Within rMGGAC, InSb5Te9 in P3m1, No. 156 is found to have a calculated widest gap near the Fermi level of 0.204 eV and a calculated gap between filled and empty levels of 0.204 eV.

Within rev-vdW-DF2, an In substitutional on Ga (site 4 of 4) in Ga4Al3N7 in Cm, No. 8 (1 in 8) is found to have a calculated widest gap near the Fermi level of 2.339 eV and a calculated gap between filled and empty levels of 2.339 eV.

Within DD-RSH-CAM, CsKNa2Te2 in P4mm, No. 99 is found to have a calculated widest gap near the Fermi level of 3.283 eV and a calculated gap between filled and empty levels of 3.283 eV.

Within HSE06, a free-standing 2D crystal of AsSeCl is found to have a calculated widest gap near the Fermi level of 2.238 eV and a calculated gap between filled and empty levels of 2.238 eV.

Within DD-r2SCANH+SOC, a neutral Sb-on-P antisite (next to 2 Al and 2 Ga) in Ga3AlP2Sb2 in Pmm2 (32-atom cell) is found to have a calculated widest gap near the Fermi level of 0.850 eV and a calculated gap between filled and empty levels of 0.850 eV.

Within HSE06, neutral Br on the Nb site in Fr2NbSeBr5 in I4mm, No. 107 (36-atom cell) (remark: doubtful) is found to have a calculated widest gap near the Fermi level of 1.172 eV.

Cd3S2Te in P3m1, No. 156 was studied in HISS, where its calculated widest gap near the Fermi level equals 1.071 eV and its calculated gap between filled and empty levels equals 1.071 eV.

Si substituting for Ga (site 5 of 5) in Ga5Al3P2As6 in Pm (1 in 10) was studied in rev-vdW-DF2, where its calculated widest gap near the Fermi level equals 0.545 eV and its calculated gap between filled and empty levels equals 0.000 eV.

A Cl substitutional on Te (site 3 of 6) in MgCd2Zn3Te6 in Pm, No. 6 (1 in 12) was studied in HSE06, where its calculated widest gap near the Fermi level equals 1.534 eV and its calculated gap between filled and empty levels equals 0.000 eV.

A Zn substitutional on B (site 2 of 2) in beta-CaB4O7 (1 in 16) was studied in TPSSh, where its calculated widest gap near the Fermi level equals 5.816 eV, its calculated gap between filled and empty levels equals 1.373 eV, its net spin moment of the cell equals 1 μB and its largest spin moment on one atom equals 0.359 μB.

Ag2CdSiS2Se2 in Fmm2 was studied in PBE0-1/3+SOC, where its calculated widest gap near the Fermi level equals 2.788 eV and its calculated gap between filled and empty levels equals 2.788 eV.

A neutral Al-on-In antisite in In4GaAl3Sb8 in Fmm2 (32-atom cell) was studied in HSE06, where its calculated widest gap near the Fermi level equals 0.963 eV and its calculated gap between filled and empty levels equals 0.963 eV.

Within HSE06, a neutral interstitial F atom in Mg3Zn4S7 in Cm, No. 8 (42-atom cell) is found to have a calculated widest gap near the Fermi level of 3.749 eV and a calculated gap between filled and empty levels of 0.000 eV.

The neutral Na vacancy in Na2HgBr4 in Cmmm, No. 65 (28-atom cell) was studied in r²SCAN, where its calculated widest gap near the Fermi level equals 2.348 eV and its calculated gap between filled and empty levels equals 0.000 eV.

Within HSE06, LuH2O2Cl in P21/m is found to have a calculated widest gap near the Fermi level of 6.408 eV and a calculated gap between filled and empty levels of 6.408 eV.

An Y substitutional on Mg in wolframite-type MgWO4 (1 in 4) was studied in HISS, where its calculated widest gap near the Fermi level equals 3.658 eV, its calculated gap between filled and empty levels equals 1.906 eV and its net spin moment of the cell equals 1 μB. Experiment gives undoped MgWO4 (wolframite, P2/c) a band gap of 4.06 eV (direct, optical absorption).

Within HSE06, a Cl substitutional on P (site 1 of 3) in alpha-Zn3P2 (1 in 16) is found to have a calculated widest gap near the Fermi level of 0.804 eV and a calculated gap between filled and empty levels of 0.000 eV. In the lab, undoped Zn3P2 (P42/nmc) shows a band gap of 1.5 eV.

Ag substituting for Hg (site 1 of 3) in Cd5Hg3Se4Te4 in Pm (1 in 6) was studied in r²SCAN, where its calculated widest gap near the Fermi level equals 0.276 eV and its calculated gap between filled and empty levels equals 0.000 eV.

Within GGA-PBEsol, a Bi substitutional on Cr (site 2 of 2) in RbCrCl3 in C2/c, No. 15 (1 in 8) (remark: not the ground state) is found to have a calculated widest gap near the Fermi level of 0.450 eV and a calculated gap between filled and empty levels of 0.450 eV.

A Pb substitutional on Ge in Zr3GeO8 in I-42m, No. 121 (1 in 4) was studied in GW (G₀W₀@PBEsol), where its calculated widest gap near the Fermi level equals 4.167 eV and its calculated gap between filled and empty levels equals 4.167 eV.

Within r²SCAN, Mg substituting for In (site 4 of 4) in In2SiO5 in P-1 (1 in 8) is found to have a calculated widest gap near the Fermi level of 3.183 eV and a calculated gap between filled and empty levels of 0.000 eV.

A S substitutional on As (site 2 of 4) in Ga6AlAs7 in Imm2, No. 44 (1 in 14) was studied in HSE06, where its calculated widest gap near the Fermi level equals 1.103 eV and its calculated gap between filled and empty levels equals 0.000 eV.

The neutral O vacancy (site 2 of 4) in NaAuS2O8 in P2_1/c, No. 14 (48-atom cell) was studied in r²SCAN, where its calculated widest gap near the Fermi level equals 2.911 eV and its calculated gap between filled and empty levels equals 2.084 eV.

Nb4AsP3 in Pc, No. 7 was studied in HSE06, where its calculated widest gap near the Fermi level equals 0.289 eV.